Compound	Space group	System	Theory	Result
magnesium lanthanum thallium nitride (MgLa₂TlN)	P4/mmm	-	SevenNet-l3i5 (machine-learned potential)	softest optical mode frequency at q = 0 (negative if unstable) 36.65 cm^-1
C₆H₄ClNO₂	P1	-	r2SCAN+D3(BJ)	softest optical mode frequency at q = 0 (negative if unstable) 69.45 cm^-1
rubidium calcium chloride (RbCa₂Cl₅)	Immm	at 6 GPa	PBEsol	softest optical mode frequency at q = 0 (negative if unstable) 84.41 cm^-1; ε_∞ (isotropic average) 3.297; orientationally averaged refractive index in the long-wavelength limit 1.816
AuPS₂	Pm	under biaxial strain of -1% in the (100) plane	vdW-DF2	softest optical mode frequency at q = 0 (negative if unstable) 88.02 cm^-1
barium tin tetrafluoride	Amm2	-	PBEsol+D3	softest optical mode frequency at q = 0 (negative if unstable) 87.56 cm^-1
cesium tin fluoride (CsSn₂F₅)	I4/mmm	cell parameters taken from CsPb₂F₅	r²SCAN	softest optical mode frequency at q = 0 (negative if unstable) -224.6 cm^-1; ε_∞ (isotropic average) 3.376; orientationally averaged refractive index in the long-wavelength limit 1.837; birefringence (n_e − n_o) -0.145
Mn₂Y₂CSi₂	C2/m	at 1.5 GPa	PBEsol	softest optical mode frequency at q = 0 (negative if unstable) 145.6 cm^-1
LaYTa2O8	C2	-	HSE06	softest optical mode frequency at q = 0 (negative if unstable) 108.2 cm^-1
Ag₃Pt₅ intermetallic	Amm2	-	PBEsol	softest optical mode frequency at q = 0 (negative if unstable) 55.64 cm^-1
MgPt₂In intermetallic	I4/mmm	-	r²SCAN	softest optical mode frequency at q = 0 (negative if unstable) 79.56 cm^-1
CuInSn intermetallic	P4/nmm	-	PBEsol	softest optical mode frequency at q = 0 (negative if unstable) 64.77 cm^-1; ab-plane electron-phonon resistivity at 300 K 9.157 μΩ cm; phonon-limited resistivity along the c axis at 300 K 10.32 μΩ cm; electron-phonon coupling strength λ 0.444; electronic mean free path at T = 300 K 11.70 nm
KGeO₆I	P312	-	PBEsol0	softest optical mode frequency at q = 0 (negative if unstable) 106.5 cm^-1
PdSn₂ intermetallic	Fm3̄m	+3% strain along the [001] axis, no transverse cell relaxation	PET-OMAD-S (machine-learned potential)	softest optical mode frequency at q = 0 (negative if unstable) 113.2 cm^-1
MnFe₂ intermetallic	Cmcm	(100)-plane biaxial strain: +2.4%, cell clamped out of plane	PBEsol	softest optical mode frequency at q = 0 (negative if unstable) 158.2 cm^-1
WCu₂ intermetallic	I4/mmm	-	PET-OMat-S (machine-learned potential)	softest optical mode frequency at q = 0 (negative if unstable) 130.8 cm^-1
Ba₄SeTe₃	Pmmm	under biaxial strain of -0.8% in the (001) plane	PBEsol	softest optical mode frequency at q = 0 (negative if unstable) 40.42 cm^-1; ε_∞ (isotropic average) 6.146; orientationally averaged refractive index in the long-wavelength limit 2.479